Crystal & Space group & Case & Method & Remark & Result & observed \\
\hline
GeBiTe3 & P21/m & - & optB86b-vdW & - & density of states within about 0.4 eV of the Fermi level 0.532 states/eV per atom & - \\
(11$\bar{2}$0)-oriented LaYBiTe surface & R3m, no. 160 & 9.0 Å film & SCAN+rVV10 & doubtful: it includes the strain energy of another functional's geometry & surface energy 1.00 J/m² & - \\
V$_2$MoAu & P4/mmm, no. 123 & neutral vacant vanadium site, 32-atom cell & HSE06 hybrid DFT & - & density of states within about 0.4 eV of the Fermi level 0.807 states/eV per atom & - \\
B-Nb2O5 & C2/c & Y substituting for Nb, 12.5% Y & HSE06 hybrid DFT & - & net spin moment of the cell 2 μB; largest spin moment on one atom 0.624 μB & - \\
Ba$_4$IrCuZn$_2$ & P$\bar{6}$m2, no. 187 & neutral vacant Cu site, 32-atom cell, from the pure elements & HSE06 hybrid DFT & doubtful: it includes the strain energy of another functional's geometry & defect formation energy 0.64 eV & - \\
WPt3 & P63/mmc & Mo substituting for W, 1 in 6 & HSE06 hybrid DFT & doubtful: it includes the strain energy of another functional's geometry & substitution energy -0.04 eV & - \\
GeS$_2$ & Pc, no. 7 & Mo replacing Ge (site 5 of 6), 1 in 12 & DD-r2SCANH & doubtful & calculated widest gap near the Fermi level 2.187 eV & undoped GeS2 (amorphous): optical gap 3.07 eV \\
ThRuSi3 & I4mm & neutral H interstitial, 25-atom cell, from the pure elements & r2SCAN+SOC & doubtful: it includes the strain energy of another functional's geometry & defect formation energy 0.57 eV & - \\
AgCl & R3m & - & r2SCAN meta-GGA & - & lattice constant a 4.270 Å; lattice constant c 40.78 Å & - \\
Ba$_2$ZrGeO$_6$ & Fm$\bar{3}$m, no. 225 & - & HSE06 hybrid DFT & - & calculated widest gap near the Fermi level 5.684 eV; calculated gap between filled and empty levels 5.684 eV & - \\
In$_3$P$_2$As & Pm, no. 6 & - & HSE06 hybrid DFT & - & energy of formation -0.34 eV per atom & - \\
(100)-oriented TiZnBi surface & I4/mmm, no. 139 & 12.5 Å film & r2SCAN meta-GGA & - & density of states within about 0.2 eV of the Fermi level 0.739 states/eV per atom & - \\
TiNbGe & I4/mmm, no. 139 & - & DFT-LDA & doubtful: it includes the strain energy of another functional's geometry & energy of formation -0.57 eV per atom & - \\
(110)-oriented zircon-type EuCrO$_4$ surface & - & 5.2 Å film & r2SCAN meta-GGA & - & largest spin moment on one atom 6.538 μB & - \\
TiW & I4/mmm & Hf substituting for Ti (14-fold site), 1 in 16 & DFT (PBEsol) & - & substitution energy 0.37 eV & - \\
Rb$_2$ThSnS$_4$ & P2/m, no. 10 & Cs replacing Rb (site 2 of 2), 1 in 8 & r2SCAN meta-GGA & - & substitution energy 0.04 eV & - \\
Na$_6$FeS$_4$ & P6$_3$mc, no. 186 & Cu replacing Fe, 1 in 4 & SOGGA & - & density of states within about 0.4 eV of the Fermi level 0.260 states/eV per atom; spin polarisation near the Fermi level -87.86 %; net spin moment of the cell 13 μB; largest spin moment on one atom 3.299 μB & - \\
PdGaAl & I4mm, no. 107 & - & HISS & - & calculated band gap 0.00 eV & - \\
CaLa$_5$Au$_6$ & Immm, no. 71 & - & DFT (PBEsol) & - & energy of formation -0.75 eV per atom & - \\
CsKS & Pnma, no. 62 & - & TASK & - & mean electron mass 0.63 electron masses & - \\
Ni2CuSn & Fm-3m & - & SCAN & - & calculated band gap 0.00 eV & - \\
Cu2SiSSe2 & Cmc21 & - & DFT-LDA & doubtful: it includes the strain energy of another functional's geometry & energy of formation -0.28 eV per atom & - \\
SrLaRu$_2$Si$_2$ & P4mm, no. 99 & neutral vacant La site, 24-atom cell, from the pure elements & rSCAN & doubtful: it includes the strain energy of another functional's geometry & defect formation energy 2.70 eV & - \\
Pb$_6$SnS$_7$ & Immm, no. 71 & neutral Cu in an interstitial position, 28-atom cell, from the pure elements & SCAN & doubtful: it includes the strain energy of another functional's geometry & defect formation energy 1.15 eV & - \\
Pb$_4$Sn$_4$S$_4$TeSe$_3$ & Cm, no. 8 & - & N12 & doubtful: the gap is so narrow that the bands may be inverted & mean electron mass 0.13 electron masses & - \\
(100)-oriented WNiAl surface & Cmmm, no. 65 & 8.1 Å film & BLYP & - & density of states within about 0.2 eV of the Fermi level 0.878 states/eV per atom & - \\
(100)-oriented FeNi$_5$Ga$_2$ surface & I4/mmm, no. 139 & 9.2 Å film & r2SCAN meta-GGA & - & work function 4.67 eV & - \\
RuIr6Ga & P4/mmm & Ge substituting for Ga, 1 in 4 & HSE06 hybrid DFT & - & density of states within about 0.4 eV of the Fermi level 0.432 states/eV per atom & - \\
Hf$_2$NbC$_3$ & I4/mmm, no. 139 & neutral vacant Hf site, 30-atom cell & r2SCAN meta-GGA & - & mean outward shift of the defect site's first shell of neighbours 0.083 Å; largest shift of a host atom 0.137 Å & - \\
Np$_2$AsP & P4/mmm, no. 123 & - & LDA (VWN) & doubtful: it includes the strain energy of another functional's geometry & energy of mixing from NpAs and NpP in the Pm-3m structure 16.32 meV/atom & - \\
Ga2Al3As3Sb2 & Imm2 & - & HSE06 hybrid DFT & - & calculated widest gap near the Fermi level 1.395 eV; calculated gap between filled and empty levels 1.395 eV & - \\
RbSc$_2$F$_7$ & Cmmm, no. 65 & - & r2SCAN meta-GGA & - & energy of formation -4.08 eV per atom & - \\